DFT results

Crystal  Symmetry  Case  Functional  Remark  Relative energy vs. R3 ordering [meV atom⁻¹]
rhombohedral ScGaAl₂O₆  #155  R32 order with 25% unlike pairs  GGA-PBE  doubtful: it includes the strain energy of another functional's geometry  3.101
rhombohedral TlInV₂O₆  #148  R-3 order with 0% unlike pairs  GGA-PBEsol  -  14.46
rhombohedral CdP₂SnS₆  #148  R-3 order with 100% unlike pairs  PET-OMat-S (machine-learned potential)  doubtful: it includes the strain energy of another functional's geometry  -0.546
rhombohedral ScAl₃O₆  #155  R32 order with 38% unlike pairs  GGA-PBEsol  -  4.887
Sc3GaO6  R32  R32 order with 50% unlike pairs  LDA  -  7.697
rhombohedral In₃ScO₆  #148  R-3 order with 12% unlike pairs  SevenNet-0 (machine-learned potential)  -  -8.095
Al3GaO6  R-3  R-3 order with 29% unlike pairs  LAK  doubtful: it includes the strain energy of another functional's geometry  1.154
InGa3O6  R-3  R-3 order with 12% unlike pairs  rSCAN  doubtful: it includes the strain energy of another functional's geometry  3.344